DFT results

When a substitutional vanadium impurity at the hafnium site in baddeleyite-type hafnium oxide (charge +2, spin 1/2, about C1 symmetry, nucleus: Hf with 7 O at 2.02 to 2.21 Å, 2.19 Å from the atom with the most spin) is calculated with HSE (remark: hardly checked against measurements for such a metal; a lower, rearranged state exists; the isotropic part lacks core polarization), the isotropic component of the ¹⁷⁷Hf hyperfine tensor is -16.0 MHz and the ¹⁷⁷Hf dipolar HFC A$_{dip}$ (A∥ = A$_{iso}$ + 2A_dip) is -0.66 MHz.